derived from strained cells' stresses (r2SCAN+rVV10) gives PtGeTe (Pca21) (temperature: 600, bands: hse06, carriers: holes, doping: 19) a longitudinal elastic wave velocity vl of 4.6 km s⁻¹. derived from strained cells' stresses (r2SCAN+rVV10) gives Na2AgSb (Cmcm) a longitudinal elastic wave velocity vl of 3.4 km s⁻¹. derived from strained cells' stresses (r2SCAN+rVV10) gives rhombohedral ordered Sn₀.₅Ge₀.₅Te (R3m) (temperature: 600, bands: hse06, carriers: holes, doping: 19) a longitudinal elastic wave velocity vl of 3.3 km s⁻¹.